Computed values

Q: What does RPBE give for neutral selenium on the arsenic site (Se_{As}) in a sheet of arsenic triselenide (As2Se3) (30-atom cell) (remark: doubtful)?
A: The EA is 4.07 eV.